DFT results

Task: estimate the PBEsol+DMFT result for Ir₃Co₄ in R-3m.
Answer: max. long-lived d moment (PM state) 0.819 Bohr magnetons, maximum short-time (τ = 0) d-shell moment 1.653 Bohr magnetons and quasiparticle mass enhancement factor m*/m_b 1.992

Q: What does MACE-MPA-0 (machine-learned potential) give for LaTaN₂O in P2₁/m?
A: The softest optical mode frequency at q = 0 (negative if unstable) is 49.11 cm^-1.

Q: What does HSE06 give for NiSe(001) surface in P4₂/mnm (10.7 Å film)?
A: The density of electronic states g(E) within roughly 0.2 eV on either side of the Fermi level is 0.465 states/eV per atom.

Task: estimate the HISS result for MgBiS₂Br(100) surface in C2/m (6.3 Å film) (remark: doubtful: it includes the strain energy of another functional's geometry).
Answer: E_surf 0.38 J m⁻²

Task: estimate the PBEsol result for a neutral Hg-on-S antisite (Hg_S) in CdHgSTe in I2₁2₁2₁ (32-atom cell, from the pure elements).
Answer: defect formation energy 1.89 eV

Q: What does optB86b-vdW give for TaW₃(010) surface in Immm (6.7 Å film) (remark: doubtful)?
A: The density of electronic states g(E) within roughly 0.2 eV on either side of the Fermi level is 0.935 states/eV per atom.

Q: What does r2SCAN give for the (11-20) surface of LaY2ScIn4 in R-3m (13.1 Å film)?
A: The average distance from each atom to its closest neighbor is 3.180 angstrom, the z_max − z_min of the slab's atomic positions is 11.37 angstrom and the closest atom–atom distance is 3.110 angstrom.

Q: What does HSE06 give for Ag on the Ni site (Ag_Ni) in SrNi₂Ge in P6₃/mmc (1 in 16)?
A: The density of electronic states g(E) within roughly 0.4 eV on either side of the Fermi level is 0.414 states/eV per atom.

Task: estimate the HSEsol result for a (001)-oriented film of Ni₄Au₂Sn₇ (about 8 Å thick (on the ordered crystal's own axes), with Pb for the outermost Sn).
Answer: density of electronic states g(E) within roughly 0.2 eV on either side of the Fermi level 0.484 states/eV per atom

Task: estimate the OFR2 result for NiSe₂V₂O₁₀ in P-1.
Answer: highest spin magnetic moment among all atomic sites 1.515 Bohr magnetons

Q: What does HISS give for rhombohedral In₂O₃?
A: The calculated bandgap is 3.78 eV.
Experiment gives it a band gap of 3.0 eV (corundum type, approximate).

Task: estimate the HSE06+D3(BJ) result for Mg substituting for S (site 1 of 2) in S in P32 (1 in 27).
Answer: substitution energy -1.13 eV